At the DFT (PBEsol) level, triclinic CdZnMg2O4 (P-1, No. 2) shows an E_f of -1.94 eV atom⁻¹.

At the DFT (r2SCAN) level, trigonal ZnAuLaSb2 (P3m1, No. 156) shows an E_f of -0.69 eV atom⁻¹.

According to RPA@r²SCAN, hexagonal AlCu2Ti (P6_3/mmc, No. 194) has an E_f of -0.24 eV atom⁻¹.

At the hybrid DFT (HSE06) level, ZrSn4S7Se3 (P3m1) (remark: doubtful: it includes the strain energy of another functional's geometry) shows an E_f of -0.64 eV atom⁻¹.

At the DFT (PBEsol) level, trigonal Mg5SnSe4Te2 (P3m1, No. 156) shows an E_f of -0.89 eV atom⁻¹.

According to optB88-vdW, orthorhombic AlSnF5 (Immm, No. 71) (remark: doubtful: it includes the strain energy of another functional's geometry) has an E_f of -3.16 eV atom⁻¹.

At the WC level, Cu9Hg2Ge (P4/mmm) shows an E_f of -0.01 eV atom⁻¹.

At the DFT (r2SCAN) level, Ta3Hf2W3 (Immm) shows an E_f of 0.05 eV atom⁻¹.

At the DFT (LDA) level, Ti3NiTe6 (R-3) shows an E_f of -0.65 eV atom⁻¹.

At the DFT (LDA) level, monoclinic Na3SiTe3 (C2/m, No. 12) (remark: doubtful: it includes the strain energy of another functional's geometry) shows an E_f of -0.63 eV atom⁻¹.

At the optPBE-vdW level, Mo3VS7Te (Pm) shows an E_f of -0.90 eV atom⁻¹.

At the DFT (r2SCAN) level, tetragonal ScBa2Se4 (I4/mmm, No. 139) shows an E_f of -1.98 eV atom⁻¹.

At the hybrid DFT (HSE06) level, orthorhombic BiVTi2Zr4 (Amm2, No. 38) shows an E_f of 0.00 eV atom⁻¹.

According to rVV10, triclinic C3H5NSe2 (P-1, No. 2) has an E_f of -0.01 eV atom⁻¹.

According to DFT (PBEsol), cubic PdSi2 (Fm-3m, No. 225) has an E_f of -0.29 eV atom⁻¹.

According to rVV10, trigonal VW3S6Se2 (P3m1, No. 156) has an E_f of -0.81 eV atom⁻¹.

At the MACE-MPA-0 (machine-learned potential) level, trigonal Hf6SiAs2 (P3, No. 143) shows an E_f of -0.76 eV atom⁻¹.

According to HSE06+D3(BJ), orthorhombic NbMoS4 (Pmmn, No. 59) (remark: doubtful: it includes the strain energy of another functional's geometry) has an E_f of -1.14 eV atom⁻¹.

According to DFT (r2SCAN), tetragonal AlRh2Np2 (P4/mbm, No. 127) has an E_f of -0.62 eV atom⁻¹.

At the hybrid DFT (HSE06) level, K5CuBi2 (R-3m) shows an E_f of -0.38 eV atom⁻¹.

According to DFT (r2SCAN), orthorhombic Pd4Fr8SbAs3 (Imm2, No. 44) has an E_f of -0.41 eV atom⁻¹.

According to N12, monoclinic Ni4Pd3Pt (Cm, No. 8) (ferromagnetic configuration) (remark: doubtful: it includes the strain energy of another functional's geometry) has an E_f of 0.01 eV atom⁻¹.

At the PET-OMat-S (machine-learned potential) level, Ba2TiBiSe6 (R-3) shows an E_f of -1.12 eV atom⁻¹.

At the DFT (PBEsol) level, trigonal Pb2Mg2SSe3 (P3m1, No. 156) shows an E_f of -0.76 eV atom⁻¹.